With GLLB-SC, we obtain for NaLi$_{2}$Rh$_{3}$S$_{6}$ (space group R$\bar{3}$) (+1.6% uniaxial deformation along [0001]) a calculated direct band gap of 1.926 eV.
With hybrid DFT (HSE06), we obtain for Mg$_{2}$YTaO$_{6}$ (space group R3) a calculated direct band gap of 6.194 eV.
With hybrid DFT (HSE06), we obtain for CsRbOsO$_{4}$ (space group I$\bar{4}$) a calculated direct band gap of 2.702 eV.
Calculations on GeSb$_{2}$S$_{4}$ (space group R3m) (-0.8% isotropic strain within the (0001) plane) with rev-vdW-DF2 yield a calculated direct band gap of 0.198 eV.
Calculations on KBa$_{2}$O$_{6}$I (space group R$\bar{3}$) with WC yield a calculated direct band gap of 3.020 eV.
With HLE16, we obtain for C28H24N2O4S4 (space group P-1) (at 1.5 GPa) a calculated direct band gap of 1.224 eV.
With DFT-PBEsol, we obtain for SrYF$_{5}$ (space group C2/c) a calculated direct band gap of 7.190 eV.
Calculations on Bi$_{2}$WO$_{6}$ (BWO) (space group C2/m) (-4.5% strain along [010], no Poisson relaxation) with GW (G₀W₀@r2SCAN) yield a calculated direct band gap of 3.391 eV.